DFT results

Within LDA (VWN), cubic perovskite YAlO3 (space group Pm-3m) (at 5 GPa) is found to have an effective mass of electrons of 0.44 m0.

Within r²SCAN, GaZnInO4 (space group No. 160) is found to have an effective mass of electrons of 0.22 m0. In experiments on GaZnInO4 (amorphous), the electron mass is 0.34 m_e.

TlSbHf2O6 (space group Amm2) was studied in mBJ, where its effective mass of electrons equals 0.43 m0.

Sn2PtS6 (space group No. 164) was studied in LDA, where its effective mass of electrons equals 0.40 m0.

Within PBEsol, TlNaCl2 (space group No. 123) is found to have an effective mass of electrons of 0.53 m0.

Within PBE, H2Sb2TiO6 (space group No. 164) is found to have an effective mass of electrons of 0.56 m0.

Within PBE, a two-dimensional crystal of Hf3S4Se2 (remark: doubtful) is found to have an effective mass of electrons of 0.41 m0.

Within LDA, B6N5As (space group No. 155) (remark: doubtful) is found to have an effective mass of electrons of 0.73 m0.

Within r²SCAN, Cd2SnGeO6 (space group No. 146) is found to have an effective mass of electrons of 0.19 m0.

Sb2WO6 (space group No. 41) (biaxially strained by +4.5% in the (010) plane) was studied in PBEsol (remark: doubtful), where its effective mass of electrons equals 1.13 m0.

Within GFN1-xTB (tight binding), TiO2(B) (space group No. 12) (biaxially strained by +1.5% in the (100) plane) (remark: doubtful) is found to have an effective mass of electrons of 2.53 m0. In the lab, unstrained TiO2 (anatase, I41/amd) shows an electron mass of 1 m_e (smallest effective mass, slightly oxygen-deficient).

Within rev-vdW-DF2, SnGeS2 (space group No. 11) (in the unit cell of SnGeSe2) (remark: doubtful) is found to have an effective mass of electrons of 0.34 m0.

SrSnN2 (space group No. 129) (at p = 20 GPa) was studied in revTPSS, where its effective mass of electrons equals 0.38 m0.

Within PBEsol, K2MnF4 (space group I4/mmm) is found to have an effective mass of electrons of 0.53 m0.

Cs2PbGeI6 (space group Fm-3m) was studied in PBEsol, where its effective mass of electrons equals 0.12 m0.

CSiO4 (space group No. 109) (ε_[110] = -2.4%, uniaxial) was studied in mBJ, where its effective mass of electrons equals 0.49 m0.

Al4NPAs2 (space group No. 8) was studied in r²SCAN, where its effective mass of electrons equals 0.23 m0.

Within r²SCAN, Ruddlesden-Popper Sr2MnO4 (ε_[110] = -1%, uniaxial) (remark: doubtful) is found to have an effective mass of electrons of 0.39 m0.

MgCdTe2 (space group R3m) (-0.75% biaxial strain in the (0001) plane) was studied in PBE, where its effective mass of electrons equals 0.12 m0.

Within PBEsol, CdZn2S2Se (space group No. 156) (biaxially strained by +1.2% in the (0001) plane) is found to have an effective mass of electrons of 0.11 m0.

Within LDA, wurtzite CdSe (space group P63mc) (at 2 GPa) is found to have an effective mass of electrons of 0.06 m0. As measured, CdSe (wurtzite, P63mc) at ambient pressure has an electron mass of 0.13 m_e (300 K).

Within PBEsol, Zn4SSe2Te (space group No. 25) (uniaxial ε_[100] = +2%, ε⊥ = 0) is found to have an effective mass of electrons of 0.10 m0.

KScHf2O6 (space group No. 38) (at p = 15 GPa) was studied in PBE (remark: doubtful), where its effective mass of electrons equals 2.82 m0.

Y2HfSiO7 (space group No. 8) was studied in PW91, where its effective mass of electrons equals 0.49 m0.